Computed values

Within GGA-PBEsol, Al2Ga4PSb5 (No. 156) (remark: without LO-TO splitting) is found to have a top zone-centre optical mode of 341 1/cm.
Within r2SCAN meta-GGA, silver thioaluminate (AgAlS2) (No. 115) (at a pressure of 1 GPa) is found to have a static relative permittivity of 7.5.
Within rev-vdW-DF2, Mo2SrSiGeC (No. 99) (remark: doubtful: it includes the strain energy of another functional's geometry) is found to have a mixing energy relative to SrMo2Si2C and SrMo2Ge2C in the P4/mmm structure of -5.509 meV per atom.
BeCuAgSiS4 (I-4) was studied in DFT-LDA, where its formation energy equals -0.64 eV atom⁻¹.